Simulation summary

| Compound | System | Theory | Remark | Result |
|---|---|---|---|---|
| complexation equilibrium Au(C3H4N2)(H2O)⁺ + C3H4N2 = Au(C3H4N2)2⁺ + H2O in aqueous medium | ligand, in any protonation state: imidazole | LC-ωPBE-D3(BJ)/SMD//B3LYP-D4 with no outer waters | the same calculation in ωB97M-V/SMD missed its lab check; the method's mean absolute error on like measurements is 10.4 log units | decadic logarithm of the complexation constant at 25 °C 12.3 |
| [Ru(C3H4N2)2(H2O)4]^3+ + C3H4N2 <=> [Ru(C3H4N2)3(H2O)3]^3+ + H2O (aqueous) | ligand, in any protonation state: imidazole | ωB97M-V/C-PCM//B3LYP-D4 with no outer waters | the same calculation in ωB97M-V/SMD missed its lab check | decadic logarithm of the complexation constant at 25 °C 12.1 |
| C6H5N3 binding to [Cu(C6H5N3)(H2O)5]²⁺ in water (giving [Cu(C6H5N3)2(H2O)4]²⁺ + H2O) | ligand, in any protonation state: benzotriazole | PBE0-D3(BJ)/SMD//B3LYP-D4 with 12 explicit outer waters | the same calculation in ωB97M-V/SMD missed its lab check; the method's mean absolute error on like measurements is 3.3 log units | decadic logarithm of the complexation constant at 25 °C 2.7 |
| reaction [Sr(H2O)9]²⁺ + C10H12N2O8⁴⁻ = [Sr(C10H12N2O8)(H2O)3]²⁻ + 6 H2O in water | ligand, in any protonation state: ethylenediaminetetraacetate | r2SCAN-D4/SMD//B3LYP-D4 with 12 explicit outer waters | the same calculation in ωB97M-V/SMD missed its lab check; the method's mean absolute error on like measurements is 2.9 log units | decadic logarithm of the complexation constant at 25 °C 22.0 |
| NH2OH binding to [Co(NH2OH)2(H2O)4]²⁺ in water (giving [Co(NH2OH)3(H2O)3]²⁺ + H2O) | ligand, in any protonation state: hydroxylamine | r2SCAN-D4/SMD//B3LYP-D4 with no outer waters | the same calculation in ωB97M-V/SMD missed its lab check; the method's mean absolute error on like measurements is 10.1 log units | decadic logarithm of the complexation constant at 25 °C 2.3 |
| the aqueous equilibrium [Ru(C6H5N3)(H2O)5]³⁺ + C6H5N3 ⇌ [Ru(C6H5N3)2(H2O)4]³⁺ + H2O | ligand, in any protonation state: benzotriazole | LC-ωPBE-D3(BJ)/SMD//B3LYP-D4 with no outer waters | the same calculation in ωB97M-V/SMD missed its lab check; the method's mean absolute error on like measurements is 10.4 log units | decadic logarithm of the complexation constant at 25 °C 8.1 |
| displacement of one H2O from [Au(CH3N5)(OH)(H2O)2]²⁺(aq) by CH2N5⁻(aq) to form [Au(CH3N5)2(OH)2]⁺(aq) | ligand, in any protonation state: 5-aminotetrazolate | ωB97M-V/C-PCM//B3LYP-D4 with no outer waters | the same calculation in ωB97M-V/SMD missed its lab check | decadic logarithm of the complexation constant at 25 °C 32.1 |
| Ag(C3H4N2)(H2O)2+ + C3H4N2 = Ag(C3H4N2)2+ + 2 H2O (in water) | ligand, in any protonation state: imidazole | ωB97M-V/C-PCM//B3LYP-D4 with no outer waters | the same calculation in ωB97M-V/SMD missed its lab check | decadic logarithm of the complexation constant at 25 °C 7.3 |
| formation of [Sc(SO4)2(H2O)4]⁻ and H2O from aqueous [Sc(SO4)(H2O)5]⁺ and SO4²⁻ | ligand, in any protonation state: sulfate | ωB97M-V/C-PCM//B3LYP-D4 with no outer waters | the same calculation in ωB97M-V/SMD missed its lab check | decadic logarithm of the complexation constant at 25 °C 19.1 |
| aqueous complexation reaction [Co(H2O)6]³⁺ + Br⁻ = [CoBr(H2O)5]²⁺ + H2O | - | PBE0-D3(BJ)/SMD//B3LYP-D4 with 12 explicit outer waters | the same calculation in ωB97M-V/SMD missed its lab check; the method's mean absolute error on like measurements is 3.3 log units; a species may have a lower form | decadic logarithm of the complexation constant at 25 °C 0.1 |
| the aqueous equilibrium [Co(H2PO4)2(H2O)4] + H2PO4⁻ ⇌ [Co(H2PO4)3(H2O)3]⁻ + H2O | ligand, in any protonation state: phosphate | r2SCAN-D4/SMD//B3LYP-D4 with no outer waters | the same calculation in ωB97M-V/SMD missed its lab check; the method's mean absolute error on like measurements is 10.1 log units | decadic logarithm of the complexation constant at 25 °C 4.7 |
| aqueous-phase complex formation equilibrium [Ce(H3SiO4)(H2O)7]³⁺ + H3SiO4⁻ ⇄ [Ce(H3SiO4)2(H2O)6]²⁺ + H2O | ligand, in any protonation state: silicate | ωB97M-V/SMD//B3LYP-D4 with no outer waters | this method missed its lab check; the method's mean absolute error on like measurements is 9.3 log units | decadic logarithm of the complexation constant at 25 °C 20.0; standard-state reaction Gibbs free energy (25 °C) -114.1 kJ/mol |
| [Ge(H2O)4]²⁺ + H2PO4⁻ = [Ge(H2PO4)(H2O)2]⁺ + 2 H2O (aqueous) | ligand, in any protonation state: phosphate | ωB97M-V/SMD//B3LYP-D4 with 12 explicit outer waters | this method missed its lab check; the method's mean absolute error on like measurements is 2.5 log units | decadic logarithm of the complexation constant at 25 °C 3.9; standard-state reaction Gibbs free energy (25 °C) -22.2 kJ/mol |
| ligand-exchange equilibrium [Mo(H2O)6]³⁺ + HPO4²⁻ ⇄ [Mo(HPO4)(H2O)5]⁺ + H2O in aqueous medium | ligand, in any protonation state: phosphate | PBE0-D3(BJ)/SMD//B3LYP-D4 with no outer waters | the same calculation in ωB97M-V/SMD missed its lab check; the method's mean absolute error on like measurements is 10.0 log units | decadic logarithm of the complexation constant at 25 °C 25.3 |
| reaction [Pd(NO3)(H2O)3]⁺ + NO3⁻ ⇌ [Pd(NO3)2(H2O)2] + H2O in water | ligand, in any protonation state: nitrate | r2SCAN-D4/SMD//B3LYP-D4 with no outer waters | the same calculation in ωB97M-V/SMD missed its lab check; the method's mean absolute error on like measurements is 10.1 log units | decadic logarithm of the complexation constant at 25 °C 4.3 |
| substitution of H2O in [InBr(H2O)5]²⁺ by Br⁻ to give [InBr2(H2O)4]⁺ in water | - | ωB97M-V/SMD//B3LYP-D4 with no outer waters | this method missed its lab check; the method's mean absolute error on like measurements is 9.3 log units | decadic logarithm of the complexation constant at 25 °C 10.4; standard-state reaction Gibbs free energy (25 °C) -59.1 kJ/mol |
| the aqueous equilibrium [V(H2O)6]³⁺ + H2PO4⁻ ⇌ [V(H2PO4)(H2O)5]²⁺ + H2O | ligand, in any protonation state: phosphate | r2SCAN-D4/SMD//B3LYP-D4 with 12 explicit outer waters | the same calculation in ωB97M-V/SMD missed its lab check; the method's mean absolute error on like measurements is 2.9 log units | decadic logarithm of the complexation constant at 25 °C 0.2 |
| aqueous-phase complex formation equilibrium [Ti(H2O)6]³⁺ + C2H3O2⁻ ⇄ [Ti(C2H3O2)(H2O)5]²⁺ + H2O | ligand, in any protonation state: acetate | r2SCAN-D4/SMD//B3LYP-D4 with 12 explicit outer waters | the same calculation in ωB97M-V/SMD missed its lab check; the method's mean absolute error on like measurements is 2.9 log units | decadic logarithm of the complexation constant at 25 °C 4.1 |
| aqueous-phase complex formation equilibrium [Ir(H2O)6]³⁺ + C3H3N2⁻ ⇄ [Ir(C3H4N2)(OH)(H2O)4]²⁺ + H2O | ligand, in any protonation state: pyrazole | ωB97M-V/C-PCM//B3LYP-D4 with no outer waters | the same calculation in ωB97M-V/SMD missed its lab check | decadic logarithm of the complexation constant at 25 °C 43.2 |
| the aqueous equilibrium [Ce(H2O)8]³⁺ + C6H6NO6³⁻ ⇌ [Ce(C6H6NO6)(H2O)5] + 3 H2O | ligand, in any protonation state: nitrilotriacetate | PBE0-D3(BJ)/SMD//B3LYP-D4 with 12 explicit outer waters | the same calculation in ωB97M-V/SMD missed its lab check; the method's mean absolute error on like measurements is 3.3 log units | decadic logarithm of the complexation constant at 25 °C 16.1 |
| the aqueous equilibrium [Cr(H3SiO4)(H2O)5]²⁺ + H3SiO4⁻ ⇌ [Cr(H3SiO4)2(H2O)4]⁺ + H2O | ligand, in any protonation state: silicate | r2SCAN-D4/SMD//B3LYP-D4 with 12 explicit outer waters | the same calculation in ωB97M-V/SMD missed its lab check; the method's mean absolute error on like measurements is 2.9 log units | decadic logarithm of the complexation constant at 25 °C 5.1 |
| reaction [Sn(H2O)5]²⁺ + C10H12N2O8⁴⁻ = [Sn(C10H12N2O8)]²⁻ + 5 H2O in water | ligand, in any protonation state: ethylenediaminetetraacetate | r2SCAN-D4/SMD//B3LYP-D4 with no outer waters | the same calculation in ωB97M-V/SMD missed its lab check; the method's mean absolute error on like measurements is 10.1 log units | decadic logarithm of the complexation constant at 25 °C 46.6 |